First-principles data

GGA-PBEsol predicts that ordered Sc0.5In0.5N (space group R-3m, rhombohedral) has an εs of 42.6. GGA-PBEsol gives K4ICl3 (space group Pm-3m) an εs of 7.2. GGA-PBEsol predicts that NaO3Br (space group R3m, rhombohedral) has an εs of 8.4. Experimentally, NaO3Br (P213) has a static permittivity of 5.7 (298 K, constant stress, at 1 kHz). AM05 gives B3N2P (space group I-4m2, tetragonal) an εs of 9.8.